First-principles data

formula, symmetry, system, method, electron band mass [m0]
ordered Mg₀.₂₅Cd₀.₇₅S₀.₂₅Se₀.₇₅, "R3m, no. 160", -, DFT (PBEsol), 0.10
orthorhombic lanthanum dititanate, "Cmc2₁, no. 36", (001) in-plane biaxial strain of +2%, r2SCAN meta-GGA, 1.42